Simulation summary

According to r2SCAN+rVV10, Sc3GaN2 (space group No. 194) has a net magnetization of 0.00 μB/atom. According to r2SCAN+rVV10, MgCdTe2 (space group No. 156) has a computed E_g of 1.85 eV. According to r²SCAN, Sc2Fe3Si (space group No. 194) has a site magnetic moment (max.) of 2.37 μB, a saturation magnetic polarisation J_s of 0.00 T, an absolute DOS spin polarization at E_F of 0.00 % and an energy gain of the FM state over the most stable alternative spin configuration of -53 meV per magnetic atom. At the HSE06 level, ZnInGaO4 (space group R3m) shows a computed E_g of 3.04 eV. Experiment gives ZnInGaO4 (phase not stated) a band gap of 3.4 eV. At the r²SCAN level, BiSc6S4 (space group No. 63) shows a shear modulus G of 43 GPa and a Young's modulus (Y) of 112 GPa. At the PBEsol level, Nb4SnC3 (space group No. 194) shows an atomic volume of 13.2 Å^3/atom. At the r²SCAN level, Sc16Co24Ir7As (space group No. 12) shows a crystallographic density D_x of 8.54 g/cc, a formation energy with respect to competing phases of 46 meV atom⁻¹, a cohesion energy of 5.29 eV atom⁻¹ and a total density of states (TDOS) at E_F of 0.59 per eV per atom. According to r²SCAN, ThNi2Ge2(105) (space group No. 139) (spin-unpolarized) has a surface formation energy of 1.36 J/m². At the r²SCAN level, LaPt2Be2 (space group No. 139) (spin-unpolarized) shows a crystallographic density D_x of 10.84 g/cc, a cohesion energy of 5.43 eV atom⁻¹ and a total density of states (TDOS) at E_F of 0.447 per eV per atom. At the r2SCAN+rVV10 level, Ta2Te (space group No. 129) shows an atomic volume of 21.6 Å^3/atom. At the r²SCAN level, K2RuO4 (space group No. 62) shows an E_form of -1.47 eV atom⁻¹. At the r²SCAN level, Zr3TlC2(10-12) (space group No. 194) shows a vacuum work function of 3.25 eV. According to HSE06+D3, Mg4Te3Se (space group Pmm2) has a computed lowest direct bandgap of 3.04 eV, a computed energy gap including spin-orbit interaction of 2.82 eV, a crystallographic density D_x of 3.85 g/cc and a formation energy with respect to competing phases of 83 meV atom⁻¹. According to HSE06, K2PbBe2F8 (space group No. 166) has a computed lowest direct bandgap of 7.21 eV. At the the study of a defect (r2SCAN, against HSE06's band edges) level, a F interstitial defect in Ga4SnO8 (space group No. 12) shows a defect formation energy at mid-gap under the most favorable growth conditions of 2.42 eV and an interstitial formation energy at mid-gap (elemental reference) of -0.27 eV. According to HSE06 with spin-orbit coupling where it matters, over all directions, InTa3O9 (space group No. 15) has an electron effective mass m* of 2.30 m0. At the an independent-particle absorption spectrum (r2SCAN, shifted to G0W0's gap) level, rutile SnO2 (space group P42/mnm) (gap: G0W0, wavelength: 589, thickness: 500) shows a computed absorption onset relative to the band gap of 0.78 eV, an optical constant n at 589 nm of 1.94 and a birefringence at a wavelength of 589 nm of 0.075. In the lab, SnO2 (P42/mnm) shows a refractive index of 1.996 (tetragonal, at 589 nm) and a size of the birefringence of 0.096 (cassiterite, at 589 nm, mean value, natural mineral). At the BEEF-vdW, on RPBE's structures level, MgZn2-type PrOs2(0001) shows a ΔE_ads of O* (DFT, BEEF-vdW) of -1.60 eV, a ΔE_ads of N* (DFT, BEEF-vdW) of -1.14 eV and a difference in adsorption energies ΔE_ads(N) − ΔE_ads(O) at the BEEF-vdW level of 0.46 eV. According to r²SCAN, CuNbS2 (space group No. 186) has a shear modulus G of 63 GPa and a Young's modulus (Y) of 163 GPa. According to the study of doping limits (r2SCAN, against HSE06's band edges), CdTiO3 (space group Pna21) has an n-type Fermi-level limit below E_C of 0.64 eV and a Fermi-level limit for hole doping, measured upward from the top of the valence band of 1.53 eV. According to r²SCAN, TbFe2GeN(110) (space group No. 63) has a surface formation energy of 1.88 J/m². At the r²SCAN level, Hf3CuGa3(100) (space group No. 12) shows a surface formation energy of 2.03 J/m². According to r²SCAN, the (111) surface of A15 V3Pd (space group Pm-3n) has a surface formation energy of 2.54 J/m². At the HSE06 level, Sr2CuO2Cl (space group No. 166) shows a computed lowest direct bandgap of 4.28 eV and a computed energy gap including spin-orbit interaction of 4.15 eV. At the r²SCAN level, MnFeCo14 (space group No. 65) shows a shear modulus G of 105 GPa and a Young's modulus (Y) of 269 GPa. At the r2SCAN+U level, LiNiIrF6 (space group P42nm) shows a site magnetic moment (max.) of 1.75 μB, a saturation magnetic polarisation J_s of 0.00 T and an energy gain of the FM state over the most stable alternative spin configuration of -1 meV per magnetic atom. At the r2SCAN+rVV10 level, Pd5Au7 (space group C2/m) shows a crystallographic density D_x of 16.37 g/cc, a formation energy with respect to competing phases of 29 meV atom⁻¹, a cohesion energy of 4.15 eV atom⁻¹ and a total density of states (TDOS) at E_F of 0.36 per eV per atom. At the r2SCAN+rVV10 level, the (11-22) surface of Pd2SbPo (space group P-6m2) (remark: perhaps lowered by a distortion) shows a surface formation energy of 0.77 J/m². According to r2SCAN+rVV10, RbNa3Hg (space group P21/m) has a shear modulus G of 4 GPa and a Young's modulus (Y) of 10 GPa. According to the study of adsorption in HSE06 (starting from r2SCAN's structures), PbTi3O7(100) (space group No. 11) has a ΔE_ads(CO) at the HSE06 level of -0.22 eV. At the r²SCAN level, CsCl-type RhZn shows an E_form of -0.44 eV atom⁻¹. At the RPBE level, DyScTe(001) (space group No. 129) shows an E_ad of O using RPBE of -2.093 eV, a RPBE adsorption energy of OOH of 1.57 eV and a ΔE_O* − ΔE_OOH* from RPBE of -3.67 eV.